First-principles data

V2CrMnSi (space group #160)
functional: HSE06
calculated band gap: 0.54 eV

AgTcO4 (space group I41/amd)
functional: HSE06
calculated band gap: 3.13 eV

Zn4GeAs4 (space group P1)
functional: HSE06
calculated band gap: 0.32 eV

Mg4Al2Te7 (space group #9)
functional: HSE06
calculated band gap: 2.89 eV

Li2BiSbSe4 (space group #74)
functional: r²SCAN+rVV10
calculated band gap: 1.44 eV

Co2Al4O9 (space group #165)
functional: GW (G₀W₀@r²SCAN)
calculated band gap: 3.49 eV

Cu2BeSiSe4 (space group Pc)
functional: HSE06
calculated band gap: 2.41 eV

Y2NbN3 (space group P63/mmc)
functional: HSE06
calculated band gap: 0.10 eV